DFT-r2SCAN run on Ca5MgNi4 [C2/m] finished: C11 = 39.3 GPa, C12 = 21.0 GPa, C13 = 25.8 GPa, C22 = 68.6 GPa, C23 = 17.2 GPa, C33 = 50.9 GPa